DFT results

compound	symmetry	system	method	energy of formation [eV/atom]
Ca3ZnO4 (calcium zinc oxide)	Cm	-	DFT (r2SCAN)	-2.67
Ca4LaTe5 (calcium lanthanum telluride)	I4/mmm	-	r2SCAN+rVV10	-1.89
Ga2GeTe	I-42d	-	HSE06+D3	-0.21
Ti6C4As	P6_3/mmc	-	DFT (r2SCAN)	-0.93
K2Te3	Cmc21	-	r2SCAN+rVV10	-0.85
AgMg2InSe4	Pmn21	-	DFT (r2SCAN)	-1.00
CdRbGeAs2	P-1	-	r2SCAN+rVV10	-0.40
CaCd7O8 (calcium cadmium oxide)	P-6m2	-	hybrid DFT (HSE06)	-1.27
CuAu-ordered In0.5Al0.5As	P-4m2	-	r2SCAN+rVV10	-0.47
CaBe13	Fm-3c	-	DFT (r2SCAN)	-0.10
AgGaS2O8	C2/m	-	hybrid DFT (HSE06)	-1.38
Ca3Zn2Ge3	Cmcm	-	DFT (r2SCAN)	-0.61
Ba2Ru3O8 (barium ruthenium oxide)	C2/m	-	DFT (r2SCAN)	-1.78
Gd2MgO4	Pnma	-	DFT (r2SCAN)	-3.29
Tl2ThTe3 (thallium thorium telluride)	C2/m	-	r2SCAN+rVV10	-0.93
Ga3BN4	P1	without spin polarization	DFT (r2SCAN)	-0.63
Ba-Zn compound Ba3Zn4	Immm	-	DFT (r2SCAN)	-0.18
BaSr2O3 (barium strontium oxide)	P-3m1	-	r2SCAN0	-2.87
strontium pyrotantalate	Cmcm	-	DFT (r2SCAN)	-3.33
ordered BaHf0.5Ti0.5O3	P4mm	-	DFT (r2SCAN)	-3.53
Sc4NCl5	C2/m	-	vdW-DF3-opt2	-2.11
strontium disulfide	I4/mcm	-	DFT (r2SCAN)	-1.62
Y-Sc-Zn compound YScZn	P4/nmm	-	DFT-PBEsol	-0.22
Cu2SiS3	Cmc2_1	-	DFT (r2SCAN)	-0.55